{"formula": "ScF3(100) surface at its five-coordinated site", "case": "reaction Sc* + 3 F* + 2 THF(g) → Sc vacancy + ScF3(THF)2(g) at a top Sc atom (originally bonded to 5 F), 1.62 nm² cell", "xc": "ωB97M-V//r2SCAN+rVV10", "remark": "not checked against measurements; includes a rearrangement of the surface; the vacancy's form may be peculiar to r2SCAN+rVV10", "overall energy of reaction per atom etched [eV]": 2.93}
{"formula": "fluorinated β-Ga2O3(010) with 11.6×10¹⁴ F/cm²", "case": "reaction Ga* + 3 F* + en(g) → Ga vacancy + GaF3(en)(g) (en = ethylenediamine) at a top Ga atom (originally bonded to 3 F and 2 O), 1.37 nm² cell", "xc": "HSE06-D3(BJ)//r2SCAN+rVV10", "remark": "not checked against measurements; the surface is metastable, as it has a lower form", "overall energy of reaction per atom etched [eV]": 2.34}